Computed values

hexagonal gallium mononitride in P6₃mc, primary knock-on nitrogen atom, 192-atom wurtzite supercell at 0 K, primary knock-on atom bound to 4 Ga, impulse approx. 3° from [112̄0] and 38° from aiming at a bonded neighbour, launch line offset 0.2 Å from the N atom 3.2 Å ahead / r2SCAN molecular dynamics (remark: not checked against measurements; may be off, as a trajectory didn't conserve energy well; from the kinematics of one head-on collision with a free atom) / minimum incident H ion energy to transfer the threshold displacement energy (any surviving defect) 59.9 eV / minimum incident He ion energy to transfer the threshold displacement energy (any surviving defect) 21.7 eV / minimum incident B ion energy to transfer the threshold displacement energy (any surviving defect) 15.3 eV / minimum incident F ion energy to transfer the threshold displacement energy (any surviving defect) 15.4 eV / minimum incident Ar ion energy to transfer the threshold displacement energy (any surviving defect) 19.5 eV / minimum incident As ion energy to transfer the threshold displacement energy (any surviving defect) 28.3 eV
GaInAs₂, primary knock-on arsenic atom, zinc blende with CuAu ordering, recoil atom bonded to 2 Ga and 2 In, 144-atom cell, T = 0 K, recoil about 3° off [111], 70° away from the closest nearest-neighbour bond direction, passing 2.2 Å from the As atom 3.3 Å ahead / r2SCAN molecular dynamics (remark: not checked against measurements; from the kinematics of one head-on collision with a free atom) / minimum incident H ion energy to transfer the threshold displacement energy (any surviving defect) 182 eV / minimum incident He ion energy to transfer the threshold displacement energy (any surviving defect) 49.4 eV / minimum incident B ion energy to transfer the threshold displacement energy (any surviving defect) 21.6 eV / minimum incident F ion energy to transfer the threshold displacement energy (any surviving defect) 14.7 eV / minimum incident Ar ion energy to transfer the threshold displacement energy (any surviving defect) 10.5 eV / minimum incident As ion energy to transfer the threshold displacement energy (any surviving defect) 9.52 eV
cubic gallium(III) antimonide in F4̄3m, primary knock-on gallium atom, T = 0 K, N = 144 atoms, CN = 4 (Sb), PKA direction [-1 1 0.2], 43° off the PKA→Sb bond vector, impact parameter b = 0.6 Å to Ga 4.3 Å ahead / r2SCAN molecular dynamics (remark: not checked against measurements; from the kinematics of one head-on collision with a free atom) / minimum incident H ion energy to transfer the threshold displacement energy (any surviving defect) 129 eV / minimum incident He ion energy to transfer the threshold displacement energy (any surviving defect) 35.3 eV / minimum incident B ion energy to transfer the threshold displacement energy (any surviving defect) 15.6 eV / minimum incident F ion energy to transfer the threshold displacement energy (any surviving defect) 10.8 eV / minimum incident Ar ion energy to transfer the threshold displacement energy (any surviving defect) 7.82 eV / minimum incident As ion energy to transfer the threshold displacement energy (any surviving defect) 7.25 eV
hafnium(IV) oxide, primary knock-on oxygen atom, 192-atom monoclinic baddeleyite cell at 0 K, a < b < c setting, β = 99°, struck atom bound to 4 Hf, knocked approximately 3° away from [100] and 61° away from a bonded neighbour, with the O atom 2.8 Å ahead lying 1.1 Å off the initial line of flight / r2SCAN molecular dynamics (remark: this method missed its lab check in oxides; from the kinematics of one head-on collision with a free atom) / minimum incident H ion energy to transfer the threshold displacement energy (any surviving defect) 184 eV / minimum incident He ion energy to transfer the threshold displacement energy (any surviving defect) 64.0 eV / minimum incident B ion energy to transfer the threshold displacement energy (any surviving defect) 42.6 eV / minimum incident F ion energy to transfer the threshold displacement energy (any surviving defect) 41.3 eV / minimum incident Ar ion energy to transfer the threshold displacement energy (any surviving defect) 50.2 eV / minimum incident As ion energy to transfer the threshold displacement energy (any surviving defect) 70.7 eV
cubic aluminium arsenide in F4̄3m, primary knock-on aluminum atom, primary knock-on atom with 4 bonds to arsenic, 0 K simulation cell of 144 atoms, launched roughly 3° off [110] and 38° from head-on toward a bonded neighbor, launch line passing 0.2 Å from the aluminum atom 4.0 Å ahead / r2SCAN molecular dynamics (remark: not checked against measurements; from the kinematics of one head-on collision with a free atom) / minimum incident H ion energy to transfer the threshold displacement energy (any surviving defect) 82.1 eV / minimum incident He ion energy to transfer the threshold displacement energy (any surviving defect) 25.3 eV / minimum incident B ion energy to transfer the threshold displacement energy (any surviving defect) 14.0 eV / minimum incident F ion energy to transfer the threshold displacement energy (any surviving defect) 11.8 eV / minimum incident Ar ion energy to transfer the threshold displacement energy (any surviving defect) 11.8 eV / minimum incident As ion energy to transfer the threshold displacement energy (any surviving defect) 14.6 eV